Crystal	Space group	Method	Formation energy per atom [eV/atom]
Co1 O8 S2	C2/m, monoclinic	r2SCAN+U+rVV10	-1.16
Ca1 Mg2 Pd1	Cmcm, orthorhombic	r2SCAN	-0.48
Al1 F6 Pd1	P-1, triclinic	r2SCAN	-2.60
Au4 Ca2 Mg1 Sr1	R-3m, rhombohedral	r2SCAN	-0.72